DFT results

## AlHI2/RhAl(110) with mixed Al/Rh termination
RPBE//rev-vdW-DF2 results
remark: the same calculation in rev-vdW-DF2 missed its lab check; a bond is so stretched that an adsorbate may be little more than its pieces; some starts fell apart, so it may be short-lived
surface binding energy of the adsorbate, E_b (negative if bound): -1.83 eV
formation energy relative to Al(s), HI(g) and H2(g): -3.28 eV

## GeH4 adsorbed on a bare AlN(10-10) slab, coverage 1.08 per nm², intact
r2SCAN+rVV10 results
remark: not checked against measurements; at best metastable, as a reacted form is lower in r2SCAN+rVV10
adsorption energy, negative when adsorption is favourable: -0.57 eV

## aniline adsorbed on β-Si3N4(0001) with 6.0 OH and 6.0 NH per nm², coverage 0.67 per nm², intact
RPA@PBEsol//r2SCAN+rVV10 results
remark: not checked against measurements; the surface is metastable, as it has a lower form
adsorption energy, negative when adsorption is favourable: -0.61 eV

## aniline adsorbed on dried amorphous SiO2, with strained, exposed Si and 1.4 free OH per nm², coverage 0.69 per nm², intact
rev-vdW-DF2//r2SCAN+rVV10 results
remark: the same calculation in r2SCAN+rVV10 missed its lab check; one small patch, and a learned potential made the glass; the surface is metastable, as it has a lower form
adsorption energy, negative when adsorption is favourable: -1.64 eV

## O2 adsorbed on TiN(111), with a full layer of O in the places of the next N, and H on one O in three, coverage 1.08 per nm², intact
rev-vdW-DF2 results
remark: not checked against measurements; an idealized termination; at best metastable, as a reacted form is lower in r2SCAN+rVV10; a bond of the surface opens
adsorption energy, negative when adsorption is favourable: -2.24 eV

## Si2Cl6 on suspended monolayer hexagonal BN, coverage 0.74 per nm², intact
ωB97M-V//r2SCAN+rVV10 results
remark: not checked against measurements
adsorption energy, negative when adsorption is favourable: -0.57 eV

## H2 adsorbed on Si(111), with one H on each top Si atom, coverage 0.87 per nm², intact
r2SCAN+rVV10 results
remark: not checked against measurements
adsorption energy, negative when adsorption is favourable: -0.02 eV

## HfCl4 on clean Al(111), coverage 0.91 per nm², intact
vdW-DF2 results
remark: the same calculation in r2SCAN+rVV10 missed its lab check
adsorption energy, negative when adsorption is favourable: -0.42 eV

## N2O adsorbate on Rh(111)
RPBE//rev-vdW-DF2 results
remark: the same calculation in rev-vdW-DF2 missed its lab check
surface binding energy of the adsorbate, E_b (negative if bound): 0.22 eV
ΔE_f (vs. NH3(g), H2O(g), H2(g)): 4.59 eV

## acetylacetone (enol) adsorbed on bare Ru(0001), coverage 0.99 per nm², intact
vdW-DF2 results
remark: the same calculation in r2SCAN+rVV10 missed its lab check
adsorption energy, negative when adsorption is favourable: -0.72 eV

## SiF4 adsorbed on Si-terminated tetragonal MoSi2(112)
optB88-vdW//rev-vdW-DF2 results
remark: the same calculation in rev-vdW-DF2 missed its lab check
surface binding energy of the adsorbate, E_b (negative if bound): -0.29 eV
ΔE_f (vs. HF(g), SiH4(g), H2(g)): -5.65 eV

## HfCp2Cl2 adsorbed on hydroxylated monoclinic ZrO2(-111), with 4.5 bridging OH per nm², coverage 0.75 per nm², intact
HSE06-D3//r2SCAN+rVV10 results
remark: not checked against measurements; partly dissociated, with a bond stretched by over 18%; at best metastable, as a reacted form is lower in r2SCAN+rVV10; a bond of the surface opens
adsorption energy, negative when adsorption is favourable: -1.85 eV

## NH3/HfN(100) with mixed Hf/N termination
rev-vdW-DF2 results
remark: this method missed its lab check; the program warned about an electronic state
surface binding energy of the adsorbate, E_b (negative if bound): -1.07 eV

## HNMe2 adsorbed on bare rutile SnO2(110), coverage 0.78 per nm², intact
rev-vdW-DF2//r2SCAN+rVV10 results
remark: depends on the slab's thickness
adsorption energy, negative when adsorption is favourable: -2.12 eV

## H2S on alpha-Al2O3(1-102) bearing 4.1 singly coordinated OH and 4.1 bridging OH per nm², coverage 0.82 per nm², intact
r2SCAN+rVV10 results
remark: not checked against measurements; at best metastable, as a reacted form is lower in r2SCAN+rVV10
adsorption energy, negative when adsorption is favourable: -0.99 eV

## TiI4 adsorbed on bare Mo(110), coverage 0.89 per nm², intact
r2SCAN+rVV10 results
remark: this method missed its lab check; partly dissociated, with a bond stretched by over 18%; at best metastable, as a reacted form is lower in r2SCAN+rVV10
adsorption energy, negative when adsorption is favourable: -6.34 eV